Computed values

We ran r2SCAN meta-GGA on rhombohedral TaSr3LiO6 (R-3c, no. 167) and found that its Frohlich coupling (hole) is 5.9 and its Frohlich coupling (electron) is 3.5. When CrTa2F12 (P-1) is calculated with r2SCAN+U+rVV10 and HSE06, the static dielectric constant is 5.3. We ran r2SCAN+rVV10 on rhombohedral BiSiTe3 (R-3, no. 148) and found that its vibrational free energy (50 K) is 24 meV/atom, its vibrational free energy (100 K) is 16 meV/atom, its vibrational free energy (200 K) is -13 meV/atom, its vibrational free energy (298 K) is -53 meV/atom, its vibrational free energy (600 K) is -219 meV/atom and its vibrational free energy (1000 K) is -498 meV/atom. When tetragonal NbO2 (I41/a, no. 88) is calculated with HSE06 + spin-orbit coupling, the undoped carriers of each sign (900 K) is 2.4e+17 per cm³. When tetragonal spinel Cr2NiO4 is calculated with r2SCAN+U (remark: without LO-TO splitting), the highest zone-center phonon is 682 cm⁻¹. When monoclinic Cu2SiSe3 (Cc, no. 9) is calculated with r2SCAN meta-GGA, the largest longitudinal e is 0.22 C/m², the largest longitudinal d is 2.4 pC/N, the largest shear d is 2.7 pC/N, the size of hydrostatic d is 0.8 pC/N, the largest longitudinal g is 19.7 mV m/N and the largest thickness coupling k2 is 0.3 %. We ran r2SCAN + spin-orbit coupling on electrons in Heusler LiAg2In (Fm-3m) (remark: The undoped crystal's own electrons and holes change the coefficient by 10 μV/K or more up to 10²¹ per cm³ at 300 K, up to 10²¹ at 600 K and up to 10²¹ at 900 K, and the second set's often at heavier doping and lower temperature too. Those values, of which some even have their sign reversed, hang on the overlap, and on giving electrons and holes the same relaxation time. r2SCAN can close a real gap) and found that its Seebeck coefficient at 300 K (doping 1e+18 per cm³) is 0 μV/K, its Seebeck coefficient at 300 K (doping 1e+19 per cm³) is 0 μV/K, its Seebeck coefficient at 300 K (doping 1e+20 per cm³) is 0 μV/K and its Seebeck coefficient at 300 K (doping 1e+21 per cm³) is 0 μV/K. We ran r2SCAN + spin-orbit coupling on electrons in AsSe2 (C2) (remark: The undoped crystal's own electrons and holes change the coefficient by 10 μV/K or more up to 10¹⁸ per cm³ at 900 K, and the second set's often at heavier doping and lower temperature too. Those values hang on the gap, and on giving electrons and holes the same relaxation time. r2SCAN usually makes a gap too narrow. HSE06 gives these bands a gap of 1.72 eV) and found that its Seebeck coefficient at 300 K (doping 1e+18 per cm³) is -570 μV/K, its Seebeck coefficient at 300 K (doping 1e+19 per cm³) is -372 μV/K, its Seebeck coefficient at 300 K (doping 1e+20 per cm³) is -183 μV/K and its Seebeck coefficient at 300 K (doping 1e+21 per cm³) is -62 μV/K.